r2SCAN predicts that NiHg (Pm-3m) has a shear modulus of elasticity of 26 GPa and an E-modulus of 74 GPa.
r2SCAN+U gives CoSnTa2O8 (Cmcm) a shear modulus of elasticity of 94 GPa and an E-modulus of 244 GPa.
r2SCAN predicts that Sr2PbTi4SnO12 (Imm2) has a shear modulus of elasticity of 44 GPa and an E-modulus of 111 GPa.
r2SCAN predicts that AgGa2Si2As5 (Cc) has a shear modulus of elasticity of 41 GPa and an E-modulus of 104 GPa.
r2SCAN+U predicts that Cs2TlNiO3 (P-1) has a shear modulus of elasticity of 12 GPa and an E-modulus of 32 GPa.
r2SCAN+U predicts that ErCu3FeTi3O12 (R-3) has a shear modulus of elasticity of 119 GPa and an E-modulus of 305 GPa.
r2SCAN+U gives Tm2Mo2O7 (P1) a shear modulus of elasticity of 82 GPa and an E-modulus of 210 GPa.
r2SCAN+U gives Ni2(TeO3)F2 (Pnma) a shear modulus of elasticity of 53 GPa and an E-modulus of 133 GPa.
r2SCAN gives Ca5Sn2Ge2Te3 (P4/mmm) a shear modulus of elasticity of 21 GPa and an E-modulus of 53 GPa.
r2SCAN predicts that RaPb2 (P-3m1) has a shear modulus of elasticity of 16 GPa and an E-modulus of 41 GPa.
r2SCAN+rVV10 gives SbTe2 (C2/m) a shear modulus of elasticity of 10 GPa and an E-modulus of 27 GPa.
r2SCAN gives Li2Y2MgHfZr3N8 (P3m1) a shear modulus of elasticity of 138 GPa and an E-modulus of 331 GPa.